DFT results

Q: What does DFT (r2SCAN) give for S on O's site next to Zr on Si's site in α-quartz SiO2 (space group P3221)?
A: The (+/0) donor level above the valence band is 1.41 eV and the (0/-) acceptor level above the valence band is 6.16 eV.

Task: estimate the hybrid DFT (HSE06) result for substitutional Mn on the Bi site (MnBi) in barium lanthanum bismuth oxide (Ba2LaBiO6) (space group C2/m).
Answer: (-/4-) transition level above the valence band 3.06 eV and (-/4-) transition level below the conduction band 0.43 eV

Task: estimate the hybrid DFT (HSE06) result for substitutional Mg on the Cu site (MgCu) in strontium copper scandium sulfide (SrCuScS3) (space group Cmcm).
Answer: (+/0) donor level above the valence band 1.85 eV and (+/0) donor level below the conduction band 0.04 eV

Task: estimate the r²SCAN with HSE06 band edges result for substitutional Co on the Y site (Co(Y)) in yttrium vanadium oxide (YVO4) (space group Cmcm).
Answer: (2+/+) double donor level above the valence band 0.65 eV, (2+/+) double donor level below the conduction band 4.23 eV, (+/0) donor level above the valence band 1.19 eV, (+/0) donor level below the conduction band 3.68 eV, (0/-) acceptor level above the valence band 2.37 eV and (0/-) acceptor level below the conduction band 2.51 eV

Task: estimate the r²SCAN+rVV10 with HSE06 band edges result for substitutional Pr on the K site (PrK) in potassium aluminum arsenide (K3Al2As3) (space group P2_1/m) (Wyckoff position 2e at (0.03, 0.25, 0.15)) (remark: further charges may be stable; 4f levels left out).
Answer: (2+/+) double donor level above the valence band 1.21 eV, (2+/+) double donor level below the conduction band 0.88 eV, (+/0) donor level above the valence band 1.61 eV and (+/0) donor level below the conduction band 0.48 eV

Task: estimate the r²SCAN with HSE06 band edges result for substitutional N on the O site (NO) in beta-MgMoO4 (site multiplicity 4, Wyckoff letter i, coordinates 0.14, 0, 0.04).
Answer: (+/0) donor level above the valence band 0.91 eV, (+/0) donor level below the conduction band 4.29 eV, (0/-) acceptor level above the valence band 1.98 eV and (0/-) acceptor level below the conduction band 3.22 eV

Q: What does hybrid DFT (HSE06) give for F on S's site in AgGaSiS4 (space group I-4)?
A: The (+/0) donor level above the valence band is 2.20 eV, the (+/0) donor level below the conduction band is 1.36 eV, the (0/-) acceptor level above the valence band is 2.34 eV and the (0/-) acceptor level below the conduction band is 1.22 eV.

Task: estimate the DD-RSH-CAM result for a Te vacancy defect (VTe) in cadmium zinc telluride (Cd2ZnTe3) (space group Cc) (at (0.14, 0.08, 0.38), Wyckoff 4a) (remark: further charges may be stable).
Answer: (2+/0) transition level above the valence band 0.99 eV, (2+/0) transition level below the conduction band 1.19 eV, (0/2-) transition level above the valence band 1.77 eV and (0/2-) transition level below the conduction band 0.41 eV

Q: What does r²SCAN with HSE06 band edges give for substitutional Ge on the As site (GeAs) in skutterudite CoAs3?
A: The (0/-) acceptor level above the valence band is 0.00 eV and the (0/-) acceptor level below the conduction band is 0.61 eV.

Q: What does r²SCAN with HSE06 band edges give for interstitial H in Rb4ThMo4O16 (space group C2/c)?
A: The (+/0) donor level above the valence band is 3.33 eV and the (+/0) donor level below the conduction band is 1.81 eV.

Q: What does hybrid DFT (HSE06) give for an Y self-interstitial (Y(i)) in YB3O6 (space group Ibam)?
A: The (3+/+) transition level above the valence band is 3.81 eV, the (3+/+) transition level below the conduction band is 3.12 eV, the (+/0) donor level above the valence band is 5.11 eV, the (+/0) donor level below the conduction band is 1.82 eV, the (2-/3-) triple acceptor level above the valence band is 5.97 eV and the (2-/3-) triple acceptor level below the conduction band is 0.96 eV.

Task: estimate the r²SCAN with HSE06 band edges result for the H interstitial (H(i)) in copper scandium hafnium sulfide (CuScHfS4) (space group Imma).
Answer: (+/0) donor level above the valence band 0.89 eV and (+/0) donor level below the conduction band 0.01 eV